beta-silicon nitride (P6$_3$/m, No. 176), S substituting for N, N(2c) site on the C$_3$ axis, defect charge -1 | r²SCAN | displacement of S from the lattice site 0.23 Å